CO on hydroxylated α-cristobalite SiO2(101) with 4.9 Q3 silanols per nm², non-dissociative adsorption, θ = 0.61 nm⁻² by HSE06-D3//r2SCAN+rVV10 (remark: the same calculation in r2SCAN+rVV10 missed its lab check) → adsorption energy (negative if bound) -0.24 eV